radium lanthanum iridium oxide Ra4LaIr3O12 (C2/m)
functional: r²SCAN
mean atoms-in-molecules (AIM) basin volume for Ra: 26.5 Å^3
mean atoms-in-molecules (AIM) basin volume for La: 17.2 Å^3
mean atoms-in-molecules (AIM) basin volume for Ir: 11.5 Å^3
mean atoms-in-molecules (AIM) basin volume for O: 13.3 Å^3

Y2Fe4Co13 (R3m)
functional: r²SCAN
magnetisation μ_0M: 1.53 T
degree of spin polarisation at the Fermi energy: -61 %

yttrium rhodium tin silicide Y2RhSnSi (C2/m), 119Sn Mössbauer spectrum
functional: r²SCAN
isomer shift (IS) at the Sn site relative to CaSnO3 or SnO2: 1.83 mm/s
Sn quadrupole splitting: -1.20 mm/s
principal component of the electric field gradient at the tin site: 14.1 ×10²¹ V/m²
η of the EFG at Sn: 0.43

hafnium titanium zinc carbide HfTiZnC (R3m)
functional: r²SCAN
unscreened intraband plasma energy: 3.80 eV
unscreened plasma energy (minimum over polarisation directions): 3.07 eV
ħω of the lowest plasmon: 16.43 eV
quasi-static Q_LSPR (−ε_1/ε_2) at 633 nm: 0.03
opaque-surface solar absorptance α_sol: 47 %
daylight transmittance of a 10 nm film: 36 %

intermetallic BaIn2Bi2 (P63/mmc)
functional: r2SCAN+rVV10
optical reflectivity R at 450 nm: 54 %
optical reflectivity R at 550 nm: 50 %
optical reflectivity R at 633 nm: 47 %
optical reflectivity R at 650 nm: 46 %

potassium thulium tin chloride KTmSnCl6 (P312)
functional: r2SCAN+rVV10
principal component of the electric field gradient at the potassium site: 0.23 ×10²¹ V/m²
η of the EFG at K: 0.00
magnitude of the K quadrupole coupling constant: 0.340 MHz
highest ν_NQR(K): 0.170 MHz
principal component of the electric field gradient at the tin site: 2.03 ×10²¹ V/m²
η of the EFG at Sn: 0.00

intermetallic Mg2AgSn (P4/mmm)
functional: r²SCAN
density of states at the Fermi level with spin-orbit coupling: 0.31 per eV per atom

magnesium aluminum boride Mg4AlB10 (P6/mmm)
functional: r²SCAN
3p orbital population per Al atom (occupied states): 1.4
barycentre of the filled part of the Al 3p band referenced to the Fermi energy: -8.32 eV
2p orbital population per B atom (occupied states): 2.9
barycentre of the filled part of the B 2p band referenced to the Fermi energy: -4.25 eV

intermetallic In5Ga3 (Cmmm)
functional: r²SCAN
interband imaginary permittivity ε″ at 3 eV: 4.6
interband imaginary permittivity ε″ at 5 eV: 0.90

intermetallic Y3Ir2In3 (P-62m)
functional: r²SCAN
elastic tensor component C11: 142 GPa
elastic tensor component C12: 72.0 GPa
elastic tensor component C13: 71.9 GPa
elastic tensor component C33: 113 GPa
elastic tensor component C44: 53.7 GPa

cesium thallium arsenide Cs3TlAs2 (Ibam)
functional: r2SCAN+rVV10
E_hull: 30 meV per atom
E_coh: 2.30 eV per atom
density: 5.18 g/cm3
formation energy with SOC: -0.498 eV per atom

intermetallic V2RhAu (P4/mmm)
functional: r²SCAN
atomic volume: 14.4 A^3/atom